Formula  Symmetry  System  Method  Remark  Result
4H-SiC  -  substitutional N on the C site neighboring a Si vacancy, hk configuration, C(h) and Si(k) sites, total magnetic moment 1 μ_B for q = -2 and 0 μ_B for q = -3  r²SCAN + one-dimensional multiphonon theory with HSE06 coupling  the carrier changes its orbital on the way; such values missed their lab check badly, and real capture can be far faster  electron trapping cross-section at room temperature, direct multiphonon mechanism, trap charge -2 before capture 4.9e-20 cm²
sphalerite ZnSe  -  substitutional Pb on the Zn site, net magnetization 1 μB (q = +1), 0 μB (q = 0)  r²SCAN + one-dimensional multiphonon theory with HSE06 coupling  from an extrapolated curve; other routes probably dominate; such values missed their lab check badly, and real capture can be far faster  electron trapping cross-section at room temperature, direct multiphonon mechanism, trap charge +1 before capture 4.1e-23 cm²
zinc-blende GaAs  F-43m  Pd on Ga's site, net spin 2 μB at charge +1 and 3 μB at charge 0  HISS + one-dimensional multiphonon theory with HSE06 coupling  the spin is unsure; such values missed their lab check badly, and real capture can be far faster  hole capture cross-section σp at room temperature via direct multiphonon emission, defect charge q = 0 before capture 3.2e-14 cm²
hexagonal GaN  -  substitutional Be on the Ga site neighboring substitutional Zn on the Ga site, net magnetization 1 μB (q = -1), 0 μB (q = -2)  r²SCAN + one-dimensional multiphonon theory with HSE06 coupling  the pair isn't bound at some charges; such values missed their lab check badly, and real capture can be far faster  electron trapping cross-section at room temperature, direct multiphonon mechanism, trap charge -1 before capture 1.6e-24 cm²
wurtzite ZnO  P63mc  N on O's site next to interstitial H, net spin 1 μB at charge +3 and 0 μB at charge +2  DD-r²SCAN + one-dimensional multiphonon theory with HSE06 coupling  one charge is never the lowest (negative U); the pair isn't bound at some charges; from an extrapolated curve; other routes probably dominate; such values missed their lab check badly, and real capture can be far faster  electron trapping cross-section at room temperature, direct multiphonon mechanism, trap charge +3 before capture 5.2e-20 cm²
monoclinic ZrO₂  -  C in an interstitial position, overall spin moment 1 μB when the defect charge is -1, 0 μB when it is -2, metastable arrangement when it is -1  HISS + one-dimensional multiphonon theory with HSE06 coupling  one charge is never the lowest (negative U); depends on where the coupling is taken; such values missed their lab check badly, and real capture can be far faster  electron trapping cross-section at room temperature, direct multiphonon mechanism, trap charge -1 before capture 4.3e-19 cm²
HfZrO4  Pc  Rh on Hf's site, net spin 0 μB at charge -1 and 1 μB at charge -2  HSE06 + one-dimensional multiphonon theory  from an extrapolated curve; depends on where the coupling is taken; such values missed their lab check badly, and real capture can be far faster  electron trapping cross-section at room temperature, direct multiphonon mechanism, trap charge -1 before capture 3.6e-17 cm²; electron trapping cross-section at 150 K, direct multiphonon mechanism, trap charge -1 before capture 7.9e-18 cm²; electron trapping cross-section at 450 K, direct multiphonon mechanism, trap charge -1 before capture 7.7e-17 cm²; electron capture coefficient Cn at room temperature by direct multiphonon capture, initial charge state -1 3.1e-10 cm³/s; local Arrhenius activation energy of the electron-capture cross-section σn at about 300 K, trap charge -1 before capture 0.05 eV
wurtzite AlN  P6₃mc, hexagonal  substitutional As on the Al site, net magnetization 1 μB (q = +1), 0 μB (q = 0)  HSE06 + one-dimensional multiphonon theory  one charge is never the lowest (negative U); one vibration describes it poorly; depends on where the coupling is taken; such values missed their lab check badly, and real capture can be far faster  hole capture cross-section σp at room temperature via direct multiphonon emission, defect charge q = 0 before capture 1.2e-19 cm²; hole capture cross-section σp at 150 K via direct multiphonon emission, defect charge q = 0 before capture 7.6e-20 cm²; hole capture cross-section σp at 450 K via direct multiphonon emission, defect charge q = 0 before capture 2.8e-19 cm²; hole trapping coefficient at room temperature via direct multiphonon emission, trap charge state 0 prior to capture 1.1e-12 cm³/s; Ea of the hole-capture cross-section σp(T) around 300 K (initial charge state q = 0) 0.04 eV
corundum (Al₂O₃)  -  substitutional Re on the Al site, net magnetization 2 μB (q = 0), 1 μB (q = -1)  r²SCAN + one-dimensional multiphonon theory with HSE06 coupling  a lower electronic state was found; the carrier changes its orbital on the way; from an extrapolated curve; other routes probably dominate; such values missed their lab check badly, and real capture can be far faster  electron trapping cross-section at room temperature, direct multiphonon mechanism, trap charge 0 before capture 5.8e-20 cm²
diamond cubic Si  Fd3̄m, cubic  Zn at a substitutional site neighboring C in an interstitial position, net magnetization 1 μB (q = +1), 0 μB (q = 0)  DD-r²SCAN + one-dimensional multiphonon theory with HSE06 coupling  it has rearranged away from the named sites; the same atoms are lower as another defect; such values missed their lab check badly, and real capture can be far faster  hole capture cross-section σp at room temperature via direct multiphonon emission, defect charge q = 0 before capture 4.9e-16 cm²
zinc-blende InP  F-43m  Rh on In's site, net spin 0 μB at charge +2 and 1 μB at charge +1  r²SCAN + one-dimensional multiphonon theory with HSE06 coupling  such values missed their lab check badly, and real capture can be far faster  hole capture cross-section σp at room temperature via direct multiphonon emission, defect charge q = +1 before capture 8.6e-16 cm²
c-In₂O₃  -  In vacancy neighboring an O vacancy, In site, CN = 6 (O), d_avg = 2.19 Å, M = 1 μB (q = 0), 0 μB (q = -1)  r²SCAN + one-dimensional multiphonon theory with HSE06 coupling  one charge is never the lowest (negative U); the host also self-traps holes; from an extrapolated curve; near or past the s-wave limit, so it only shows fast capture; such values missed their lab check badly, and real capture can be far faster  hole capture cross-section σp at room temperature via direct multiphonon emission, defect charge q = -1 before capture 8.3e-14 cm²
monoclinic Ga₂O₃  -  substitutional Pd on the Ga site, Ga site, CN = 6 (O), d_avg = 2.00 Å, M = 1 μB (q = 0), 2 μB (q = -1)  r²SCAN + one-dimensional multiphonon theory with HSE06 coupling  such values missed their lab check badly, and real capture can be far faster  electron trapping cross-section at room temperature, direct multiphonon mechanism, trap charge 0 before capture 9.2e-17 cm²
rutile (TiO₂)  -  substitutional Ru on the Ti site, net magnetization 1 μB (q = +3), 2 μB (q = +2)  r²SCAN + one-dimensional multiphonon theory with HSE06 coupling  depends on the cell's size; the host also self-traps holes; from an extrapolated curve; such values missed their lab check badly, and real capture can be far faster  hole capture cross-section σp at room temperature via direct multiphonon emission, defect charge q = +2 before capture 1.2e-17 cm²
α-quartz SiO₂  -  substitutional C on the Si site neighboring substitutional F on the O site, overall spin moment 1 μB when the defect charge is 0, 0 μB when it is -1, metastable arrangement when it is -1  HISS + one-dimensional multiphonon theory with HSE06 coupling  it has rearranged away from the named sites; such values missed their lab check badly, and real capture can be far faster  electron trapping cross-section at room temperature, direct multiphonon mechanism, trap charge 0 before capture 3.1e-14 cm²